DFT results

DFT-r2SCAN gives tetragonal Cs4Li3NaSe4 (I-42m) a formation energy per atom of -1.36 eV atom⁻¹.